r2SCAN+rVV10 gives LaB₆(111) (calcium hexaboride structure) with an AgMg(110) overlayer a work of separation of 1.61 J/m², a work of adhesion (at most twice the metal's surface energy) of 1.61 J/m², a contact angle of 62 degrees and a spacing of 1.88 Å.

r2SCAN+rVV10 gives columbite CaNb₂O₆(110)/monoclinic La₂Si₂O₇(011) a work of separation of 1.23 J/m², a shortest distance across of 1.95 Å and an interface dipole of 2.05 eV.

r2SCAN+rVV10 predicts that orthorhombic OsP₂(101)/rock-salt KF(100) has a work of separation of 0.40 J/m², a shortest distance across of 2.16 Å and an interface dipole of 1.81 eV.

r2SCAN+rVV10 gives F-43m YNiBi(110) on Pnma Sb2S3(100) a work of separation of 1.32 J/m², a shortest distance across of 2.15 Å and an interface dipole of -1.07 eV.